Computed values

According to DFT (r2SCAN), cubic Ti2FeCo3Ge2 [Pn-3m] has an E_f of -0.43 eV per atom.
According to DFT (r2SCAN), orthorhombic CsAcSiO4 [Pnma] has an E_f of -3.11 eV per atom.